Task: estimate the TASK result for AlTe in P63/mmc.
Answer: theoretical bandgap 0.00 eV

Q: What does GGA-PBEsol give for Cs$_3$Ag$_3$As$_2$ in #166?
A: The second-order elastic constant C$_{13}$ is 16.80 GPa, the second-order elastic constant C$_{33}$ is 41.12 GPa, the second-order elastic constant C$_{44}$ is 8.91 GPa, the polycrystalline Poisson's ratio ν (Hill average) is 0.335, the polycrystalline longitudinal sound velocity is 2.391 km/s and the shear sound speed (polycrystalline) is 1.191 km/s.

Task: estimate the GGA-PBEsol result for K$_2$C$_4$N$_4$IBr in #12.
Answer: formation energy from the elements 0.09 eV/atom

Task: estimate the GGA-PBEsol result for Nb$_3$Ru in #225.
Answer: second-order elastic constant C$_{44}$ 77.90 GPa, polycrystalline Poisson's ratio ν (Hill average) 0.314, polycrystalline longitudinal sound velocity 6.024 km/s, shear sound speed (polycrystalline) 3.138 km/s and θ$_D$ from the mean sound velocity 413.0 K

Task: estimate the MACE-MPA-0 (machine-learned potential) result for Ti$_4$SnC$_2$Se in #187.
Answer: formation energy from the elements -0.92 eV/atom

Q: What does optB88-vdW give for Ni3Cu in R-3m?
A: The average DOS within approximately ±0.4 eV of the Fermi level is 1.318 states/eV per atom, the DOS spin polarization near E$_F$ is -50.90 % and the highest spin moment of any atom is 0.599 Bohr magnetons.

Q: What does PBEsol on HSE06 bands with spin–orbit coupling give for chalcopyrite ZnSiN$_2$ (-0.5% biaxial strain in the (001) plane)?
A: The 300 K electron mobility averaged over x, y and z is 408.2 cm2/V·s, the mean electron mobility in the plane of strain at 300 K is 460.1 cm2/V·s, the μ$_n$ (300 K, normal to strain plane) is 304.3 cm2/V·s, the μ$_p$ at 300 K (isotropic average) is 43.16 cm2/V·s, the mean mobility of holes parallel to the strained plane at 300 K is 43.98 cm2/V·s and the p-type carrier mobility at 300 K, perpendicular to the plane of applied strain is 41.52 cm2/V·s.

Task: estimate the HSE result for BaSr$_2$CaTe$_4$ in #10 (remark: doubtful: it includes the strain energy of another functional's geometry).
Answer: formation energy from the elements -1.92 eV/atom

Q: What does PET-OMat-S (machine-learned potential) give for chalcopyrite CuGaTe2 in I-42d (+3% uniaxial strain along [100])?
A: The V/N is 28.5 Å^3/atom.

Task: estimate the r2SCAN+SOC result for SrMgCuZn in #160.
Answer: V/N 24.2 Å^3/atom

Q: What does r2SCAN+D3(BJ) give for Ag$_4$CaBi$_2$ in #166?
A: The formation energy from the elements is -0.21 eV/atom.

Q: What does PBEsol+SOC give for Cu$_3$AuI$_4$ in #215?
A: The CBM effective mass is 0.09 m0.

Q: What does GGA-PBEsol give for CsRb$_2$Br$_3$ in #164 (on the lattice of CsRb2Cl3)?
A: The lowest optical-branch frequency at the BZ center (negative for an imaginary mode) is 55.00 cm⁻¹.

Task: estimate the GGA-PBEsol result for Hg$_2$GaAl in #12 (on the lattice of Zn2GaAl) (remark: without LO-TO splitting).
Answer: top zone-centre optical mode 299 cm⁻¹

Q: What does GGA-PBEsol give for K$_6$Hg$_3$O in #12 (at 2 GPa) (remark: without LO-TO splitting)?
A: The top zone-centre optical mode is 300 cm⁻¹.

Task: estimate the GGA-PBEsol result for FrRbSe$_4$ in #12.
Answer: unit cell dimension a 8.725 Å, lattice parameter b 4.369 Å, c-axis lattice parameter 10.65 Å, density ρ 5.178 g cm⁻³, average distance from each atom to its closest neighbor 2.783 Å and cell angle beta (conventional cell) 99.28 degrees